Simulation summary

When one impact of a neutral 50 eV Ar atom on initially bare Si(100), with buckled dimers (p(2×2)), after adding 13.5 F per nm² (incident at 30° from the normal, on a line that passes 1.53 Å from F 1.0 Å above the top and 1.74 Å from F 0.9 Å above the top, slab at 0 K, depths below the host's highest atom, negative above it) is calculated with r²SCAN molecular dynamics (remark: one trajectory, not a mean), the lattice kinetic energy of the slab at time 0.8 fs is 0.00 eV, the lattice kinetic energy of the slab at time 5 fs is 0.00 eV, the lattice kinetic energy of the slab at time 9.2 fs is 0.01 eV, the lattice kinetic energy of the slab at time 13.5 fs is 0.24 eV, the lattice kinetic energy of the slab at time 17.9 fs is 1.43 eV and the lattice kinetic energy of the slab at time 22.3 fs is 2.06 eV.

When outward diffusion of N at the ferromagnetic Co(0001) surface (the most weakly bound atom of an adsorbed layer of 4.2 N atoms/nm² (2 per cell), with the others left on the surface, from its most stable site 2.15 to 4.3 Å deep to that up to 2.15 Å deep) is calculated with RPBE on rescaled rev-vdW-DF2 geometries (remark: not checked against measurements), the Ea (overall, without ZPE) is 1.32 eV.

When the etch step (*Ge)SiH(OH)2 + H2O(g) → *GeH + SiH(OH)3(g) (H2O breaking the last Si-Ge back bond) on Ge(111) surface with each topmost Ge atom bonded to one H atom (1.25 nm² cell) is calculated with rev-vdW-DF2//r²SCAN+rVV10 (remark: r2SCAN+rVV10 missed its lab check on barriers), the reaction barrier measured from the adsorbed initial state is 1.02 eV, the barrier height relative to the separated reactants is 0.62 eV and the backward activation energy Ea,b (adsorbed products as reference) is 1.48 eV.

We ran LC-ωPBE-D3(BJ)/SMD//B3LYP-D4 with no outer waters on the aqueous conversion of [Zn(C7H4O3)(H2O)4] (octahedral, singlet, ligand bound by 1 carboxyl O and 1 phenolic O) to [Zn(C7H5O3)(OH)(H2O)3] (trigonal bipyramidal, singlet, ligand bound by 1 carboxyl O, protonated at phenolic O) (balanced by liquid water; ligand, in any protonation state: salicylate) (remark: not checked against measurements) and found that its standard Gibbs energy difference (products − reactants) at 25 °C is 6.0 kJ mol⁻¹.

We ran r²SCAN+rVV10//rev-vdW-DF2 on an adlayer of MeCp on Rh(100) (1.82 nm² cell) (remark: not checked against measurements; a forced packing, past saturation) and found that its mean reaction energy per adsorbate for forming the adlayer from CH4(g) and H2(g), at 3.3 nm⁻² is 5.00 eV.

We ran ωB97M-V//ωB97X-D3(BJ) on gaseous TiCl3(OEt) (name: trichloro(ethoxo)titanium) (remark: not checked against measurements; unsure, as CCSD(T) disagrees) and found that its AEA is 2.41 eV and its E(neutral) − E(anion) at the anion's equilibrium geometry is 3.00 eV.

When a C atom (bonded to H, O and 2 C; one of 4 alike) of intact adsorbed Ti(OiPr)4 on bare Ru(0001) (coverage 0.63 per nm²) is calculated with RPBE ΔSCF on r²SCAN+rVV10 geometries (remark: its lab check passed, but had no case like this), the C 1s binding energy (referenced to the Fermi level, calibrated to one measured line) is 286.10 eV.

We ran r²SCAN on HSE06 geometries on Sc on Hf's site next to a vacancy of O in HfZrO4 (space group Pc) (polar orthorhombic phase, Hf and Zr in alternate (001) planes, charge 0, spin 1/2, on the O site with 2 Hf and 1 Zr at a mean 2.11 Å, about C1 symmetry, nucleus: Hf with 6 O at 2.02 to 2.22 Å, 3.61 Å from the atom with the most spin) and found that its spin-up minus spin-down electron count in the atom's Voronoi cell is 0.152 electrons.